formula; symmetry; functional; calculated bandgap [eV]
Bi3B6O14; P1; r2SCAN meta-GGA; 0.21
Li2Sr4Si4ON8; P4/mnc; r2SCAN meta-GGA; 2.87
Ni2IrCu; P4/mmm; HSE06 hybrid DFT; 0.00
C6H4Cl2N2O; C2/c; HSE06 hybrid DFT; 3.84
AuSbO3; C2/m; HSE06 hybrid DFT; 0.51
Ag2InSe3; Fdd2; HSE06 hybrid DFT; 0.00
RbFeInF6; C2; HSE06 hybrid DFT; 2.78
Ga5As2PS3; Pmm2; GW (G0W0 from r2SCAN); 2.30
PuTa4S8; C2/m; r2SCAN meta-GGA; 0.00
K3AmF8; I4/mmm; HSE06 hybrid DFT; 2.46
AgTaF6; P-31c; HSE06 hybrid DFT; 5.43
BaMg3Rh; Pm-3m; r2SCAN meta-GGA; 0.00
Sr4BiAsI2; P2/m; HSE06 hybrid DFT; 1.51
Zn2VIO7; Pc; HSE06 hybrid DFT; 4.24
Ti3Ag4; I4/mmm; r2SCAN meta-GGA; 0.00
SrRuOsP2; I-4m2; HSE06 hybrid DFT; 0.00
Cu3Fe4AmO12; Im-3; HSE06 hybrid DFT; 1.20
BaSrInGa; Amm2; r2SCAN meta-GGA; 0.00
Ba2CuTeO6; I4/mmm; HSE06 hybrid DFT; 2.96
Y3ScAu4; P4/mmm; r2SCAN meta-GGA; 0.00
UCl4F; I4/m; HSE06 hybrid DFT; 3.62
PbHSe; P21/c; HSE06 hybrid DFT; 1.82
TaPd7; I4/mmm; r2SCAN meta-GGA; 0.00
Mn3O4; I41/a; r2SCAN+U; 1.52
CsRbKBi; F-43m; HSE06 hybrid DFT; 1.05
KGaH2; Cmcm; r2SCAN meta-GGA; 1.46
RaTi(BO3)2; R-3m; HSE06 hybrid DFT; 3.88
LiAgSn2S4; Fmm2; HSE06 hybrid DFT; 0.00
KLiTiTe3; P21/m; HSE06 hybrid DFT; 0.51
Rb3Sr2NpTe6; C2/m; HSE06 hybrid DFT; 0.57
VRu2Ir; Ama2; r2SCAN meta-GGA; 0.00
Cs6IBr5; C2/m; HSE06 hybrid DFT; 5.20